Calculated properties

rev-vdW-DF2 predicts that N* on Rh(111) at an acac* precoverage of 1.9 nm⁻² (1.57 nm² cell, acac: acetylacetonate) (remark: this method missed its lab check on clean surfaces) has a reaction energy of formation from gaseous NH3 and gaseous H2 of 0.34 eV.

HISS predicts that F interstitial in low-density amorphous InGaZnO4 (5.24 g/cm³) (site where it relaxes to a fluoride ion in charge state -1, F coordinated to two In atoms at 2.16 and 2.18 Å, EF at the CBM, relative to ½F2) (remark: a learned potential made the glass; not checked against measurements; one site in one model) has a defect formation energy E^f[X^q] for q = -1 of -3.93 eV.

optB88-vdW//rev-vdW-DF2 predicts that Cu(CH3CH(CH2)CH3) adsorbed on Al/Cu-terminated θ-CuAl2(101) (remark: the same calculation in rev-vdW-DF2 missed its lab check; a bond is so stretched that an adsorbate may be little more than its pieces) has a formation energy relative to Cu(s), CH4(g) and H2(g) of 2.25 eV.

DD-PBE0 predicts that interstitial H in amorphous In-Hf-Zn oxide (In:Hf:Zn = 3:1:2) (mean over sites, Fermi level at the conduction band minimum, against ½H2) (remark: a learned potential made the glass; not checked against measurements) has a defect formation energy E^f[X^q] for q = +1 of -0.17 eV and a formation energy of the defect with charge -1 (non-hydride configurations excluded at charge -1) of 0.37 eV.

rev-vdW-DF2 predicts that CHOH(ads) on (CH3)3CN-precovered Mo(321) with a (CH3)3CN areal density of 3.0 × 10^14 cm⁻² (periodic surface cell of 1.67 square nanometres) (remark: this method missed its lab check on clean surfaces; the layer rearranges into a lower form than its reference; the search may have missed a lower arrangement of the layer) has a ΔE_form with CH4, H2O and H2 gases as the energy reference of 1.16 eV.

HSE06 (relaxed in HSE06) predicts that fluorine interstitial defect in a-In-Zn-O, In/Zn = 2/1 (site where it relaxes to a fluoride ion in charge state -1, d(F–Zn) = 2.07, 2.49 Å, d(F–In) = 2.12 Å, EF = E_CBM, μ_F = ½E(F2)) (remark: a learned potential made the glass; not checked against measurements; one site in one model; includes a lasting rearrangement of the glass; the glass itself moved as HSE06 relaxed it) has a defect formation energy E^f[X^q] for q = -1 of -3.05 eV.

RPBE//rev-vdW-DF2 predicts that O adatom on Si-terminated TaSi2(10-12) at an O precoverage of 5.9 nm⁻² (periodic surface cell of 1.53 square nanometres) (remark: the same calculation in rev-vdW-DF2 missed its lab check on clean surfaces; the surface itself rearranges) has a reaction energy of formation from gaseous H2O and gaseous H2 of -1.26 eV and a change in adsorption energy relative to the clean surface (positive = weaker binding) of -0.25 eV.

optB88-vdW//rev-vdW-DF2 predicts that CH3CHOH adsorbed on Ru(0001) precovered with 9.8 CO per nm² (1.02 nm² cell) (remark: the same calculation in rev-vdW-DF2 missed its lab check on clean surfaces; includes a transfer of charge that depends on the cell, and is probably overstated) has a ΔE_form with CH4, H2O and H2 gases as the energy reference of 1.25 eV.

RPBE//rev-vdW-DF2 predicts that Al/Ni-terminated NiAl(110) precovered with 3.0 (EtCp) per nm², with Al(CH3)2 adsorbed (periodic surface cell of 1.64 square nanometres) (remark: the same calculation in rev-vdW-DF2 missed its lab check on clean surfaces) has a formation energy relative to Al(s), CH4(g) and H2(g) of 1.56 eV.

RPBE//rev-vdW-DF2 gives atomic H adsorbed on Al/Co-terminated CoAl(110) precovered with 13.2 Al per nm² (0.91 nm² cell) (remark: the same calculation in rev-vdW-DF2 missed its lab check on clean surfaces; the surface itself rearranges) a formation energy relative to H2(g) of -0.31 eV and a change in adsorption energy relative to the clean surface (positive = weaker binding) of 0.29 eV.

hybrid DFT (HSE06) predicts that an O-vacancy defect close to the HfO2-on-GaAs(001) interface (GaAs termination: Ga) (1.1 Å into the amorphous HfO2 from interface 2, the lower cation-terminated (001) face of GaAs against HfO2, at a site bonded to 1 Ga + 2 Hf, Fermi level at the VBM of GaAs, against O2 molecules) (remark: one site in one model; not checked against measurements) has an E^f (q = +1) of 4.75 eV and an E^f (q = 0) of 5.00 eV.

DFT (r2SCAN) predicts that interstitial H near the interface of monoclinic ZrO2(001) on amorphous SiO2 (0.1 Å into the amorphous SiO2 from interface 1, bonded to 1 O at charge +1, bonded to 1 Si + 1 Zr at charge -1, Fermi level at the VBM of monoclinic ZrO2, against H2 molecules) (remark: one site in one model; the H stays a proton, with its electrons on the stack's own atoms; a charge may be bound only by the small cell; not checked against measurements) has an E^f (q = 0) of 1.59 eV.